Simulation summary

DFT-r2SCAN predicts that La₄Rh₂Ag₅ (P2/m) has a real permittivity ε′ at 633 nm of -3.9 and an imaginary part of the dielectric constant at a wavelength of 633 nm of 16. DFT-r2SCAN gives Nd₂Ni₁₂P₇ (P-6) a real permittivity ε′ at 633 nm of -0.51 and an imaginary part of the dielectric constant at a wavelength of 633 nm of 15. DFT-r2SCAN predicts that Au₆In₂Ga (P-3m1) has a real permittivity ε′ at 633 nm of -11 and an imaginary part of the dielectric constant at a wavelength of 633 nm of 12. DFT-r2SCAN predicts that YNi₂Ga (Pmma) has a real permittivity ε′ at 633 nm of -7.1 and an imaginary part of the dielectric constant at a wavelength of 633 nm of 16. DFT-r2SCAN gives CaMgZn₁₇ (R3m) a real permittivity ε′ at 633 nm of -19 and an imaginary part of the dielectric constant at a wavelength of 633 nm of 35. DFT-r2SCAN gives RhIrO₄ (Cmmm) a real permittivity ε′ at 633 nm of 3.0 and an imaginary part of the dielectric constant at a wavelength of 633 nm of 4.9. DFT-r2SCAN predicts that PtAg₃ (Pm-3m) has a real permittivity ε′ at 633 nm of -9.3 and an imaginary part of the dielectric constant at a wavelength of 633 nm of 14. DFT-r2SCAN gives TiPd₆Ag (P4/mmm) a real permittivity ε′ at 633 nm of -7.4 and an imaginary part of the dielectric constant at a wavelength of 633 nm of 40. DFT-r2SCAN gives MnPd₅Sn (P4/mmm) a real permittivity ε′ at 633 nm of -2.5 and an imaginary part of the dielectric constant at a wavelength of 633 nm of 24. DFT-r2SCAN predicts that Hf₄WZn₃ (P4/mmm) has a real permittivity ε′ at 633 nm of 5.6 and an imaginary part of the dielectric constant at a wavelength of 633 nm of 21. DFT-r2SCAN predicts that ScHf₃N₂ (P-3m1) has a real permittivity ε′ at 633 nm of 5.7 and an imaginary part of the dielectric constant at a wavelength of 633 nm of 13. r²SCAN+rVV10 gives Ta₂PdSe₄S₂ (C2/m) a real permittivity ε′ at 633 nm of 11 and an imaginary part of the dielectric constant at a wavelength of 633 nm of 7.5.